Calculated properties

| formula | space group | method | result |
|---|---|---|---|
| Co4Ir3 | P-1, triclinic | r²SCAN | Co 3d orbital occupancy per atom 7.6; normalized first moment of the occupied Co 3d projected density of states about EF -3.01 eV; Ir 5d orbital occupancy per atom 8.1; normalized first moment of the occupied Ir 5d projected density of states about EF -3.40 eV |
| Ba2Pd4AuGe3 | P-4m2, tetragonal | r²SCAN | Ge 4s orbital occupancy per atom 1.6; normalized first moment of the occupied Ge 4s projected density of states about EF -8.54 eV; Ge 4p orbital occupancy per atom 3.0; normalized first moment of the occupied Ge 4p projected density of states about EF -2.85 eV |
| Sr4CmTi5O15 | C2/m, monoclinic | r2SCAN+U | O 2p orbital occupancy per atom 5.0; normalized first moment of the occupied O 2p projected density of states about EF -5.27 eV |
| PdZr2Te4 | C2/m | r2SCAN+rVV10 | Te 5p orbital occupancy per atom 4.3; normalized first moment of the occupied Te 5p projected density of states about EF -3.44 eV |